{"formula": "monoclinic TaW3Ge2Si6", "sg": "Cm", "xc": "WC", "remark": "doubtful: it includes the strain energy of another functional's geometry", "formation energy per atom [eV/atom]": -0.32}
{"formula": "Ti2ZrO6", "sg": "Immm", "xc": "SevenNet-l3i5+D3(BJ) (machine-learned potential)", "formation energy per atom [eV/atom]": -2.99}